DFT results

DFT-LDA predicts that the (110) face of ordered PbSe₀.₈Te₀.₂ [I4/mmm, #139] (12.4 Å film) has a conduction band minimum below the vacuum level of 4.0 eV.

DFT (r2SCAN) gives the (001) face of NaIn₂I₃ [Immm, #71] (14.3 Å film) a conduction band minimum below the vacuum level of 3.1 eV.

TASK gives the (112̄0) face of InBiTe₂ [R3m, #160] (8.8 Å film) a conduction band minimum below the vacuum level of 3.2 eV.

DFT (PBEsol) predicts that the (010) face of CsSnFBr₂ [P2₁/m, #11] (13.1 Å film) (remark: doubtful: the cells may differ in a second way, such as a distortion that only some of them made, so their differences needn't come from the stated change) has a conduction band minimum below the vacuum level of 2.5 eV.

HISS predicts that the (100) face of Ba₂Y₂Ge₂O [I4/mmm, #139] (4.6 Å film) has a conduction band minimum below the vacuum level of 1.7 eV.

DFT (PBEsol) gives the (11-20) surface of RbCaCO3F [P-6m2] (10.2 Å film) a conduction band minimum below the vacuum level of 1.5 eV.

hybrid DFT (HSE06) predicts that the (112̄0) face of Cd₃ZnS₃Te [R3m, #160] (4.1 Å film) has a conduction band minimum below the vacuum level of 4.1 eV.

r2SCAN+D3(BJ)-ATM gives the (010) face of Hg₂Zn₃Se₃Te₂ [Cm, #8] (4.2 Å film) a conduction band minimum below the vacuum level of 3.6 eV.

hybrid DFT (HSE06) predicts that the (11-20) surface of SrBeSbH [P3m1] (4.2 Å film) has a conduction band minimum below the vacuum level of 2.6 eV.

DFT (PBEsol) predicts that the (100) surface of RbNbAsO5Cl [P4/nmm] (13.4 Å film) has a conduction band minimum below the vacuum level of 4.3 eV.

MS-B86bl predicts that a (112̄0) slab of ordered Hg₀.₅Zn₀.₅S (about 8 Å thick (on the ordered crystal's own axes), with Se for the outermost S) has a conduction band minimum below the vacuum level of 4.0 eV.

MS0 gives the (110) face of RbAuSeS₂ [C2/c, #15] (10.9 Å film) a conduction band minimum below the vacuum level of 3.3 eV.